DFT results

| formula | symmetry | case | theory | relaxation energy (unrelaxed minus relaxed) [eV] | mean intra-island bond length [Å] | average height above the clean terrace [Å] | average atomic magnetic moment in the island [μB] |
|---|---|---|---|---|---|---|---|
| Co | #194 | triangle-shaped cobalt nanoisland containing 10 atoms on the (0001) terrace, non-reconstructed, single atomic layer continuing the substrate stacking, 6×6 surface unit cell, B-step terminated (triangular microfacets) | PBEsol | 0.49 | 2.401 | 1.87 | 1.8 |